Task: estimate the r2SCAN+D3(BJ)-ATM result for the (100) surface plane of ScAsS in P4/nmm (10.9 Å thick).
Answer: EA 4.37 eV

Task: estimate the LDA result for the (11-20) surface plane of ordered Mg0.8Zn0.2Se in R3m (4.1 Å thick).
Answer: EA 3.45 eV